PbMo2O5(SeO3)2 in P-1
functional: r2SCAN+rVV10
bulk modulus K: 42 GPa

Mn-Pd compound MnPd7 in Fm-3m
functional: DFT (r2SCAN)
bulk modulus K: 175 GPa

LiAlSiO4 in Pnma
functional: DFT (r2SCAN)
bulk modulus K: 147 GPa

KNaBiS2 (potassium sodium bismuth sulfide) in P-1
functional: r2SCAN+rVV10
bulk modulus K: 20 GPa

Lu6V36C35 (lutetium vanadium carbide) in C2/m
functional: DFT (r2SCAN)
bulk modulus K: 214 GPa

Zr2O3Te in Pcca
functional: r2SCAN+rVV10
bulk modulus K: 74 GPa

Ti22Ta2O49 in Pmm2
functional: r2SCAN+U
bulk modulus K: 193 GPa

Fe4CoAs4 (iron cobalt arsenide) in I4/m
functional: DFT (r2SCAN)
bulk modulus K: 84 GPa

K2BeSiS4 in C2/c
functional: DFT (r2SCAN)
bulk modulus K: 35 GPa

LiBeSb (lithium beryllium antimonide) in F-43m
functional: r2SCAN+rVV10
bulk modulus K: 59 GPa

K-Pd-Sn compound KPdSn3 in I4mm
functional: DFT (r2SCAN)
bulk modulus K: 52 GPa

NiTi8O18 in C2/m
functional: DFT (r2SCAN)
bulk modulus K: 190 GPa